{"compound": "In2V2O7", "space_group": "Cm", "method": "r2SCAN+U", "bulk over shear modulus": 2.85, "longitudinal sound speed [km/s]": 6.24, "transverse sound speed [km/s]": 3.05, "mean sound speed [km/s]": 3.43, "Debye temperature [K]": 430, "minimum lattice thermal conductivity [W/(m K)]": 1.2}
{"compound": "rhombohedral Zn8AuMg3", "space_group": "R3m", "method": "r2SCAN meta-GGA", "remark": "metallic, and in good metals electrons carry most of the heat", "bulk over shear modulus": 2.10, "longitudinal sound speed [km/s]": 4.45, "transverse sound speed [km/s]": 2.40, "mean sound speed [km/s]": 2.68, "Debye temperature [K]": 319, "minimum lattice thermal conductivity [W/(m K)]": 0.82}